First-principles data

Formula	Space group	Method	max. atomic moment [μB]	Saturation magnetisation μ_0M_s [T]	Energy change from FM to the most stable non-FM ordering [meV per magnetic atom]
Ni(ClO2)Cl2	Pc	r²SCAN+U	1.68	0.00	-26
orthorhombic CaFe11O16	C222	r²SCAN+U	3.99	1.03	-78